DFT results

Hf-site In (In_Hf) in tetragonal HfSrO3 [I4/mcm, tetragonal] (1-in-6 replacement) was studied in PBEsol, where its ΔE_sub equals 8.04 eV.
Within BEEF-vdW, the (010) surface of TiIn2 [Cmmm] (13.1 Å film) is found to have a WF of 4.09 eV.
Within HSEsol, a neutral Se vacancy defect (Vac_Se) (next to 2 Pd and 1 Sn) in a sheet of SnPdSe4 (periodic cell with 36 atoms) (remark: doubtful) is found to have a conduction band minimum below the vacuum level of 5.40 eV.
A neutral Al vacancy defect (Vac_Al) in tetragonal AlAg3 [P4/mmm, tetragonal] (periodic cell with 32 atoms) was studied in OFR2, where its electronic density of states near the Fermi level (within about 0.4 eV) equals 0.289 states/eV per atom.
A neutral Zr vacancy defect (Vac_Zr) in orthorhombic Ga3Zr2Mg3 [Pmmm, orthorhombic] (32-atom supercell, elemental reference states) was studied in BLYP (remark: doubtful: it includes the strain energy of another functional's geometry), where its defect formation enthalpy ΔH_f equals 1.30 eV.
MoSe3 [Cmcm] was studied in r2SCAN+rVV10, where its V/N equals 24.2 A^3/atom.
Within vdW-DF, Hg substituting for Cd (site 3 of 3) in Cd3Zn2S3Te2 [Cm] (1 in 9) is found to have a ΔE_sub of 0.62 eV.
Within HSE06, a neutral Se vacancy defect (Vac_Se) in a sheet of MoWS3Se (periodic cell with 36 atoms) is found to have a vertical distance between the top and bottom atoms of 3.375 Å, an average outward movement of the atoms coordinating the defect site of -0.027 Å and a maximum host-atom displacement of 0.123 Å.
orthorhombic CuLaCaTe3 [Cmcm, orthorhombic] was studied in r2SCAN, where its a-axis lattice constant equals 4.355 Å, its lattice parameter b equals 14.22 Å and its lattice parameter c equals 11.96 Å.
The (110) face of orthorhombic Ni3La2 [Cmce, orthorhombic] (4.4 Å thick) was studied in PET-OMat-S (machine-learned potential), where its surface energy σ equals 0.69 J/m².
MgHfAs [Fmmm] was studied in PBEsol, where its Debye temperature from elastic constants equals 299.2 K.
A neutral Al-on-Ga antisite (Al_Ga) in monoclinic Al3GaN2As2 [Pm, monoclinic] (32-atom supercell, elemental reference states) was studied in OFR2 (remark: doubtful: it includes the strain energy of another functional's geometry), where its defect formation enthalpy ΔH_f equals -0.96 eV.